Simulation summary

C14H14CuN4O6 in P-1, no. 2 by r2SCAN+rVV10 => electrons per atom (filled shells, N 2p) 3.2, band centre from the valence band top (filled shells, N 2p) -4.09 eV, electrons per atom (filled shells, H 1s) 0.7, band centre from the valence band top (filled shells, H 1s) -5.72 eV
K2NpS6Y2 in C2/m, no. 12 by r2SCAN+rVV10 => electrons per atom (filled shells, K 3p) 6.0, band centre from the valence band top (filled shells, K 3p) -13.07 eV, electrons per atom (filled shells, Y 4d) 1.7, electrons per atom (filled shells, Np 6d) 2.3, electrons per atom (filled shells, Np 5f) 3.9, band centre from the valence band top (filled shells, Np 5f) -0.52 eV
AlSnO(BO3) in Pnma by r²SCAN => electrons per atom (filled shells, B 2p) 1.1, band centre from the valence band top (filled shells, B 2p) -6.31 eV, electrons per atom (filled shells, O 2p) 5.0, band centre from the valence band top (filled shells, O 2p) -4.61 eV
B3MoTi in Cmcm, no. 63 by r²SCAN => electrons per atom (filled shells, Ti 3d) 2.9, band centre from the Fermi level (filled shells, Ti 3d) -3.36 eV, electrons per atom (filled shells, Mo 4d) 5.1, band centre from the Fermi level (filled shells, Mo 4d) -3.78 eV, electrons per atom (filled shells, B 2p) 2.5, band centre from the Fermi level (filled shells, B 2p) -5.38 eV
C8H10BaN2O7 in C2/c, no. 15 by r2SCAN+rVV10 => electrons per atom (filled shells, N 2p) 3.1, band centre from the valence band top (filled shells, N 2p) -5.07 eV, electrons per atom (filled shells, H 1s) 0.6, band centre from the valence band top (filled shells, H 1s) -5.70 eV
O4SnZn2 in Cmmm, no. 65 by r²SCAN => electrons per atom (filled shells, Zn 3d) 9.9, band centre from the valence band top (filled shells, Zn 3d) -4.62 eV, electrons per atom (filled shells, Sn 5s) 0.6, band centre from the valence band top (filled shells, Sn 5s) -6.90 eV, electrons per atom (filled shells, Sn 5p) 0.9, band centre from the valence band top (filled shells, Sn 5p) -4.43 eV
PbS6Sr2U in R3, no. 146 by r2SCAN+rVV10 => electrons per atom (filled shells, Pb 6s) 1.9, band centre from the valence band top (filled shells, Pb 6s) -6.82 eV, electrons per atom (filled shells, Pb 6p) 1.6, electrons per atom (filled shells, U 6d) 2.9, electrons per atom (filled shells, U 5f) 2.8, band centre from the valence band top (filled shells, U 5f) -1.59 eV
Ge3La7 in P6_3mc, no. 186 by r²SCAN => electrons per atom (filled shells, La 5d) 2.1, band centre from the Fermi level (filled shells, La 5d) -1.44 eV, electrons per atom (filled shells, La 4f) 0.1, band centre from the Fermi level (filled shells, La 4f) -1.14 eV, electrons per atom (filled shells, Ge 4s) 1.4, band centre from the Fermi level (filled shells, Ge 4s) -7.91 eV
GaPd12Sn3 in P4/mmm, no. 123 by r²SCAN => electrons per atom (filled shells, Pd 4d) 9.3, band centre from the Fermi level (filled shells, Pd 4d) -2.65 eV, electrons per atom (filled shells, Ga 4s) 1.2, band centre from the Fermi level (filled shells, Ga 4s) -6.21 eV, electrons per atom (filled shells, Ga 4p) 1.9, band centre from the Fermi level (filled shells, Ga 4p) -3.76 eV
C12H15Cl2NO4 in P-1, no. 2 by r2SCAN+rVV10 => electrons per atom (filled shells, N 2p) 3.6, band centre from the valence band top (filled shells, N 2p) -7.30 eV, electrons per atom (filled shells, Cl 3p) 5.1, band centre from the valence band top (filled shells, Cl 3p) -3.34 eV
Au2Bi3Pd4 in C2/m, no. 12 by r²SCAN => electrons per atom (filled shells, Bi 6p) 3.1, band centre from the Fermi level (filled shells, Bi 6p) -3.80 eV
CuPd3Sb4Sr2 in P-4m2, no. 115 by r²SCAN => electrons per atom (filled shells, Sb 5p) 3.8, band centre from the Fermi level (filled shells, Sb 5p) -3.24 eV
Pd15Zn4Sb in P4/mmm by r²SCAN => electrons per atom (filled shells, Sb 5p) 3.0, band centre from the Fermi level (filled shells, Sb 5p) -4.87 eV
Ag3Ga8 in Pm-3m, no. 221 by r²SCAN => electrons per atom (filled shells, Ag 4d) 9.6, band centre from the Fermi level (filled shells, Ag 4d) -5.77 eV, electrons per atom (filled shells, Ga 4s) 1.2, band centre from the Fermi level (filled shells, Ga 4s) -6.21 eV, electrons per atom (filled shells, Ga 4p) 2.0, band centre from the Fermi level (filled shells, Ga 4p) -3.55 eV
CsRbS2SiTe in C2/m, no. 12 by r2SCAN+rVV10 => electrons per atom (filled shells, Cs 5p) 6.0, band centre from the valence band top (filled shells, Cs 5p) -8.25 eV, electrons per atom (filled shells, Rb 4p) 6.0, band centre from the valence band top (filled shells, Rb 4p) -10.79 eV, electrons per atom (filled shells, Si 3p) 2.3, electrons per atom (filled shells, Te 5s) 1.8
Cs3Eu2Cl7 in I4/mmm by r2SCAN+rVV10 => electrons per atom (filled shells, Cl 3p) 5.6, band centre from the valence band top (filled shells, Cl 3p) -5.36 eV